Q: What does r2SCAN meta-GGA give for Cu2BeAl [Fm-3m]?
A: The second-highest principal plasma energy divided by the highest is 1.

Task: estimate the r2SCAN+rVV10 result for actinium gallium oxide (AcGaO) [Cmcm].
Answer: second-highest principal plasma energy divided by the highest 0.99